First-principles data

With DFT (r2SCAN), we obtain for O vacancy near the amorphous Al2O3/amorphous In3GaZn2O8 interface (2.6 Å from interface 1 in a-In3GaZn2O8, coordinated by 3 In and 1 Zn) (remark: one site in one model; a metastable level in HSE06; the glass itself may hold the carrier; not converged with the cell's size; the same calculation in HSE06 missed its lab check) a thermodynamic transition level ε(+1/0) relative to the valence band maximum of amorphous In3GaZn2O8 of 1.12 eV.